## amorphous In-Ga-Zn oxide (In:Ga:Zn = 2:1:1), metal with the most spin at an O vacancy holding one H (charge 0; with one electron trapped on metals)
HSE06 on r2SCAN geometries results
remark: not checked against measurements; a learned potential made the glass; this method's Ga and In couplings were 30 to 70% too small in two measured radicals; the isotropic part lacks core polarization; such forms are almost never the stable ones; some sites may ionize in a larger cell; some sites ionize in HSE06; some sites have a separate and much higher structure than the next lower charge's
mean isotropic hyperfine constant a_iso for ⁶⁹Ga over 5 sites where that is Ga: 2113 MHz
lowest isotropic hyperfine constant a_iso for ⁶⁹Ga of 5 sites where that is Ga: 1058 MHz
isotropic ⁶⁹Ga hyperfine coupling, highest of 5 sites where that is Ga: 2880 MHz
scatter (1σ) of the isotropic ⁶⁹Ga hyperfine coupling over 5 sites where that is Ga: 743 MHz

## amorphous gallium-zinc oxide (2:1 Ga:Zn), Ga atom (neighbours O at 1.84, 1.84, 1.90 and 2.00 Å; nearest metal Zn at 2.80 Å; 2.71 Å from the defect) at an O vacancy (charge +1; the missing O was bonded to 2 Ga and 1 Zn; nearest metals Ga at 1.9 Å, Zn at 2.2 Å, Ga at 2.7 Å, Ga at 3.1 Å and Ga at 3.3 Å)
LAK on r2SCAN geometries results
remark: not checked against measurements; a learned potential made the glass; the isotropic part lacks core polarization; this form is never the stable one in HSE06
isotropic component of the ⁶⁹Ga hyperfine coupling tensor: 37.1 MHz
⁶⁹Ga hyperfine tensor principal component with the smallest absolute value: 36.6 MHz
principal ⁶⁹Ga HFCC (middle in magnitude): 37.3 MHz
principal ⁶⁹Ga hyperfine coupling constant of largest magnitude: 37.5 MHz

## amorphous Ga-Zn oxide (Ga:Zn = 1:5), Ga atom (neighbours O at 1.85, 1.86 and 1.88 Å; nearest metal Zn at 2.89 Å; 1.75 Å from the defect) with the most spin in its sphere at an O vacancy with one H 2.4 Å away (charge 0; as H on metal; the missing O was bonded to 1 Ga and 3 Zn; the metals nearest to the vacant site are Ga at 1.7 Å, Zn at 2.1 Å, Zn at 2.1 Å, Zn at 2.5 Å and Ga at 3.2 Å)
HSE06 on r2SCAN geometries results
remark: not checked against measurements; a learned potential made the glass; this method's Ga and In couplings were 30 to 70% too small in two measured radicals; the isotropic part lacks core polarization; this form is never the stable one in HSE06
isotropic component of the ⁶⁹Ga hyperfine coupling tensor: 2228 MHz
⁶⁹Ga hyperfine tensor principal component with the smallest absolute value: 2150 MHz
principal ⁶⁹Ga HFCC (middle in magnitude): 2153 MHz
principal ⁶⁹Ga hyperfine coupling constant of largest magnitude: 2382 MHz

## In-Ga-Zn oxide (amorphous, 1:1:2 metal atomic ratio), Ga atom (neighbours O at 1.82, 1.83 and 1.84 Å; nearest metal Zn at 2.82 Å; 1.81 Å from the defect) with the most spin in its sphere at an O vacancy with one H 3.4 Å away (charge 0; as H on metal; the missing O was bonded to 1 Ga and 3 Zn; the metals nearest to the vacant site are Zn at 1.8 Å, Ga at 1.8 Å, Zn at 2.9 Å, Zn at 3.4 Å and Zn at 3.4 Å)
HSE06 on r2SCAN geometries results
remark: not checked against measurements; a learned potential made the glass; this method's Ga and In couplings were 30 to 70% too small in two measured radicals; the isotropic part lacks core polarization; this form is never the stable one in HSE06
isotropic component of the ⁶⁹Ga hyperfine coupling tensor: 981 MHz
⁶⁹Ga hyperfine tensor principal component with the smallest absolute value: 919 MHz
principal ⁶⁹Ga HFCC (middle in magnitude): 922 MHz
principal ⁶⁹Ga hyperfine coupling constant of largest magnitude: 1103 MHz

## amorphous InGaZnO4 of low density (4.75 g/cm³), Ga atom (neighbours O at 1.82, 1.82, 1.88 and 1.89 Å; nearest metal Ga at 2.93 Å; 3.99 Å from the defect) at an O vacancy holding one H (charge 0; as H on metal; the missing O was bonded to 1 In, 1 Ga and 1 Zn; nearest metals In at 2.1 Å, Zn at 2.1 Å, Ga at 3.0 Å, Ga at 3.5 Å and Zn at 3.7 Å)
r²SCAN results
remark: not checked against measurements; a learned potential made the glass; this method's Ga and In couplings were 30 to 70% too small in two measured radicals; the isotropic part lacks core polarization; this form is never the stable one in HSE06
isotropic component of the ⁶⁹Ga hyperfine coupling tensor: 27.8 MHz
⁶⁹Ga hyperfine tensor principal component with the smallest absolute value: 26.3 MHz
principal ⁶⁹Ga HFCC (middle in magnitude): 26.7 MHz
principal ⁶⁹Ga hyperfine coupling constant of largest magnitude: 30.3 MHz

## amorphous gallium-zinc oxide (5:1 Ga:Zn), Ga atom (neighbours O at 1.82, 1.83 and 1.84 Å; nearest metal Ga at 2.80 Å; 1.68 Å from the defect) at an O vacancy with one H 2.5 Å away (charge 0; as H on metal; the missing O was bonded to 2 Ga and 1 Zn; the metals nearest to the vacant site are Ga at 1.7 Å, Ga at 1.8 Å, Zn at 2.4 Å, Ga at 2.9 Å and Ga at 3.1 Å)
LAK on r2SCAN geometries results
remark: not checked against measurements; a learned potential made the glass; the isotropic part lacks core polarization; this form is never the stable one in HSE06
isotropic component of the ⁶⁹Ga hyperfine coupling tensor: 493 MHz
⁶⁹Ga hyperfine tensor principal component with the smallest absolute value: 436 MHz
principal ⁶⁹Ga HFCC (middle in magnitude): 441 MHz
principal ⁶⁹Ga hyperfine coupling constant of largest magnitude: 602 MHz

## In-Ga-Zn oxide (amorphous, 2:3:1 metal atomic ratio), Ga atom (neighbours O at 1.82, 1.84, 1.88 and 2.00 Å; nearest metal Ga at 3.01 Å; 4.82 Å from the defect) at an O vacancy (charge +1; the missing O was bonded to 1 In and 2 Ga; nearest metals Ga at 1.8 Å, In at 2.0 Å, Ga at 2.2 Å, Zn at 3.0 Å and In at 3.2 Å)
HSE06 on r2SCAN geometries results
remark: not checked against measurements; a learned potential made the glass; this method's Ga and In couplings were 30 to 70% too small in two measured radicals; the isotropic part lacks core polarization; this form is never the stable one in HSE06
isotropic component of the ⁶⁹Ga hyperfine coupling tensor: 48.4 MHz
⁶⁹Ga hyperfine tensor principal component with the smallest absolute value: 46.0 MHz
principal ⁶⁹Ga HFCC (middle in magnitude): 46.2 MHz
principal ⁶⁹Ga hyperfine coupling constant of largest magnitude: 52.9 MHz

## In-Ga-Zn oxide (amorphous, 1:3:6 metal atomic ratio), Ga atom (neighbours O at 1.83, 1.86 and 1.92 Å; H at 1.59 Å; nearest metal Zn at 3.02 Å; 1.59 Å from the defect) at an O vacancy holding one H (charge 0; as H on metal; the missing O was bonded to 2 Ga and 2 Zn; nearest metals Ga at 1.8 Å, Ga at 2.1 Å, Zn at 2.5 Å, Zn at 2.9 Å and Zn at 2.9 Å)
r²SCAN results
remark: not checked against measurements; a learned potential made the glass; this method's Ga and In couplings were 30 to 70% too small in two measured radicals; the isotropic part lacks core polarization; this form is never the stable one in HSE06
isotropic component of the ⁶⁹Ga hyperfine coupling tensor: 209 MHz
⁶⁹Ga hyperfine tensor principal component with the smallest absolute value: 199 MHz
principal ⁶⁹Ga HFCC (middle in magnitude): 200 MHz
principal ⁶⁹Ga hyperfine coupling constant of largest magnitude: 228 MHz

## In-Ga-Zn oxide (amorphous, 4:2:3 metal atomic ratio), Ga atom (neighbours O at 1.82 and 1.97 Å; H at 1.68 Å; nearest metal Zn at 2.76 Å; 1.68 Å from the defect) with the most spin in its sphere at an O vacancy holding one H (charge 0; as H on metal; the missing O was bonded to 1 In, 1 Ga and 1 Zn; nearest metals Ga at 2.1 Å, Zn at 2.2 Å, In at 2.5 Å, Zn at 3.0 Å and Zn at 3.5 Å)
LAK on r2SCAN geometries results
remark: not checked against measurements; a learned potential made the glass; it may ionize in a larger cell; the isotropic part lacks core polarization; this form is never the stable one in HSE06
isotropic component of the ⁶⁹Ga hyperfine coupling tensor: 2984 MHz
⁶⁹Ga hyperfine tensor principal component with the smallest absolute value: 2904 MHz
principal ⁶⁹Ga HFCC (middle in magnitude): 2906 MHz
principal ⁶⁹Ga hyperfine coupling constant of largest magnitude: 3143 MHz

## amorphous In-Ga-Zn oxide (In:Ga:Zn = 1:3:2), Ga atom (neighbours O at 1.82, 1.85, 1.85 and 1.92 Å; nearest metal In at 3.01 Å; 4.56 Å from the defect) at an O vacancy with one H 2.4 Å away (charge 0; as H on metal; the missing O was bonded to 2 In, 1 Ga and 1 Zn; the metals nearest to the vacant site are In at 2.0 Å, In at 2.1 Å, Ga at 2.2 Å, Zn at 2.5 Å and Zn at 3.6 Å)
r²SCAN results
remark: not checked against measurements; a learned potential made the glass; this method's Ga and In couplings were 30 to 70% too small in two measured radicals; the isotropic part lacks core polarization; this form is never the stable one in HSE06
isotropic component of the ⁶⁹Ga hyperfine coupling tensor: 131 MHz
⁶⁹Ga hyperfine tensor principal component with the smallest absolute value: 125 MHz
principal ⁶⁹Ga HFCC (middle in magnitude): 125 MHz
principal ⁶⁹Ga hyperfine coupling constant of largest magnitude: 143 MHz

## amorphous In-Ga oxide (In:Ga = 1:2), Ga atom (neighbours O at 1.83, 1.89, 1.94 and 1.99 Å; nearest metal Ga at 2.91 Å; 1.65 Å from the defect) at an O vacancy (charge +1; the missing O was bonded to 3 Ga; nearest metals Ga at 1.6 Å, Ga at 1.8 Å, Ga at 2.1 Å, In at 3.1 Å and Ga at 3.6 Å)
LAK on r2SCAN geometries results
remark: not checked against measurements; a learned potential made the glass; it may ionize in a larger cell; the isotropic part lacks core polarization; this form is never the stable one in HSE06
isotropic component of the ⁶⁹Ga hyperfine coupling tensor: 770 MHz
⁶⁹Ga hyperfine tensor principal component with the smallest absolute value: 727 MHz
principal ⁶⁹Ga HFCC (middle in magnitude): 733 MHz
principal ⁶⁹Ga hyperfine coupling constant of largest magnitude: 849 MHz

## amorphous Ga-Zn oxide (Ga:Zn = 1:1), Ga atom (neighbours O at 1.84, 1.89 and 1.89 Å; H at 1.60 Å; nearest metal Zn at 2.84 Å; 1.6 Å from the defect) at an O vacancy holding one H (charge 0; as H on metal; the missing O was bonded to 2 Ga and 2 Zn; nearest metals Ga at 1.7 Å, Ga at 1.9 Å, Zn at 2.2 Å, Zn at 2.4 Å and Zn at 3.5 Å)
HSE06 on r2SCAN geometries results
remark: not checked against measurements; a learned potential made the glass; this method's Ga and In couplings were 30 to 70% too small in two measured radicals; the isotropic part lacks core polarization; this form is never the stable one in HSE06
isotropic component of the ⁶⁹Ga hyperfine coupling tensor: 289 MHz
⁶⁹Ga hyperfine tensor principal component with the smallest absolute value: 275 MHz
principal ⁶⁹Ga HFCC (middle in magnitude): 276 MHz
principal ⁶⁹Ga hyperfine coupling constant of largest magnitude: 317 MHz